Simulation summary

[GGA-PBEsol] NiBaO3 [P63mc], Sc-for-Ba substitution, 1 of 6 replaced (remark: doubtful: the result may have an error that comes from the set-up or the analysis): ⟨d_NN⟩ (dopant site, 18-fold coordination) = 3.068 angstrom
[HSEsol+SOC] Zn2Hg2CdS5 [R3m], (11-20) surface, 4.0 Å thin film: theoretical minimum direct band gap = 2.784 eV
[HSE] Nb2Na2Se3S [P3m1], neutral Na vacancy (next to 3 S and 3 Se), supercell of 32 atoms: theoretical largest spacing between adjacent energy levels near the Fermi level = 0.765 eV, theoretical HOMO-LUMO gap = 0.000 eV
[r²SCAN] Zn4CuAu2 [R-3m], (0001) surface, 20.4 Å thin film: surface energy = 0.90 J/m2
[GAM] GaIn3Te2Se2 [Pm], neutral Cu interstitial defect, 32-atom supercell, elemental reference states (remark: doubtful: it includes the strain energy of another functional's geometry): energy of formation = 1.51 eV
[PET-OMat-S (machine-learned potential)] Ga2IrRuSr [I-4m2], (1 0 0) surface, 8.5 Å thin film: surface energy = 1.26 J/m2
[optB88-vdW] 2H epsilon-GaSe, Mg-for-Se substitution (site 2 of 2), 1 of 16 replaced (remark: doubtful: it includes the strain energy of another functional's geometry): substitutional energy = 2.27 eV
[GGA-PBEsol] NiZr2Si2 [C2/m]: frequency of the lowest Γ-point optical mode (negative values denote imaginary frequencies) = 110.3 1/cm
[GGA-PBEsol] Ga3RhIr2Zr3 [P-62m], (10-10) surface, 6.2 Å thin film: surface energy = 2.32 J/m2
[r²SCAN] In4Pd4Mg5 [I4/m], (1 1 0) surface, 8.6 Å thin film (remark: doubtful): density of states within about 0.2 eV of the Fermi energy = 0.335 states/eV per atom
[CAM-B3LYP] Zn2CdO3 [P21], neutral Zn vacancy (site 1 of 2), supercell of 24 atoms: total spin magnetic moment of the cell = 2 μB
[r²SCAN] Nb3N [Pnma]: unit-cell edge length a = 5.518 angstrom, length of lattice vector b = 8.016 angstrom, unit cell dimension c = 5.470 angstrom, mass density = 8.036 g/cc, average nearest-neighbor distance ⟨d_NN⟩ = 2.138 angstrom, shortest interatomic contact = 2.128 angstrom
[GGA-PBEsol] Ga7Ag2Sr3 [C2/m], neutral Ag on the Ga site (site 1 of 3), supercell of 36 atoms: density of states within about 0.4 eV of the Fermi energy = 0.406 states/eV per atom
[PET-MAD-S 1.6+D3(BJ) (machine-learned potential)] Al4GaAs4Sb [I-4m2]: incompressibility = 65 GPa
[HSE] PtTi3 [Pm-3n], Ir-for-Pt substitution, 1 of 8 replaced: density of states within about 0.4 eV of the Fermi energy = 0.865 states/eV per atom
[MACE-MPA-0 (machine-learned potential)] Fe2RuCo5Ni2 [Cm]: polycrystalline transverse sound velocity = 2.995 km s⁻¹, Θ_D (elastic) = 441.7 K
[HSE] Al7PAs6 [Cm], Si-for-As substitution (site 6 of 6), 1 of 18 replaced: substitutional energy = 2.79 eV
[vdW-DF3-opt1] RbCl2F [P4/mmm], (110) surface, 16.8 Å film: CBM depth below vacuum = 3.83 eV
[DSH] Rb2AcLaSe4 [P2/m]: theoretical largest spacing between adjacent energy levels near the Fermi level = 3.973 eV, theoretical HOMO-LUMO gap = 3.973 eV
[HSE] Fe4HfGe2 [P42/mnm], (1 0 0) surface, 3.5 Å thin film: magnetic moment = 1.65 μB per atom
[r²SCAN] Cu8Sn [I4/mmm], (001) surface, 5.6 Å film (remark: doubtful): work function = 4.41 eV
[GGA-PBEsol] AlTa4C3 [P63/mmc], Ag-for-Al substitution, with 25% silver: density of states within about 0.4 eV of the Fermi energy = 0.314 states/eV per atom
[r²SCAN] Rh5VTi6 [C2/m], Cu-for-Rh substitution (next to 4 Rh, 8 Ti and 2 V), 1 of 15 replaced: density of states within about 0.4 eV of the Fermi energy = 0.799 states/eV per atom
[r²SCAN] Pt8Sr3BaGe2Sb6 [Fmm2]: mass density = 10.37 g/cc, average nearest-neighbor distance ⟨d_NN⟩ = 2.815 angstrom, unit-cell edge length a = 9.299 angstrom, length of lattice vector b = 9.311 angstrom, unit cell dimension c = 20.99 angstrom, average distance d_avg from Ba to the 18 nearest atoms = 3.586 angstrom